Calculated properties

We ran RPBE ΔSCF on r²SCAN+rVV10 geometries on a surface Mo atom (bonded to O and 10 Mo, and to O of the adsorbate; 1.0 Å below the adsorbate-free surface's top heavy atom) beside intact adsorbed benzaldehyde on Mo(110)-(2×1)-O (θ = 1/2, 3-fold hollow sites) (adsorption density 0.89 nm⁻²) (remark: its lab check passed, but had no case like this) and found that its EB(Mo 3d5/2) (EF = 0, calibrated to one experimental line) is 228.23 eV and its Mo 3d5/2 chemical shift referenced to the substrate's own Mo 3d5/2 line is 0.33 eV.